First-principles data

Task: estimate the TASK result for an O vacancy plus added NH near the interface between amorphous HfO2 and the amorphous In2O3 beneath it (1.0 angstroms inside the HfO2 (amorphous) from interface 1) (remark: one site in one model; a metastable level in HSE06; the passivant doesn't stay bonded at the defect; the defect moves or rebonds away from this site; a nearby site is lower; a lower state of another sort isn't counted; includes a wider rearrangement of the stack; its depth differs with its charge; the same calculation in HSE06 missed its lab check).
Answer: ε(+5/+4) − E_VBM, a-In2O3 1.34 eV and ε(+4/+3) − E_VBM, a-In2O3 1.22 eV